aqueous-phase [Al(C2H6O7P2)(H2O)5]+, octahedral, singlet, ligand bound by 1 phosphoryl O, protonated at alcohol O and phosphoryl O ×2; ligand, in any protonation state: 1-hydroxyethane-1,1-diphosphonate; ωB97M-V/SMD//B3LYP-D4 with no outer waters; Wiberg bond order from Al to the ligand's phosphoryl O 0.48; minimum Al–water Wiberg bond order 0.34; highest WBI among the Al–H2O bonds 0.39